Computed values

According to HSE06+D3, WMo3Se4Te4 (space group Cm) has a calculated bandgap energy of 1.24 eV.